compound	case	functional	ground-state Bader charge of Al [e]	change in Al Bader charge relative to the perfect crystal [e]
α-Al$_{2}$O$_{3}$	complex of F at the O position and La at the Al position ($\mathrm{F_{O}}$–$\mathrm{La_{Al}}$), charge -1, atom: Al with 1 F at 1.81 Å and 5 O at 1.86 to 2.04 Å, 1.8 Å from the defect	r2SCAN	2.46	-0.05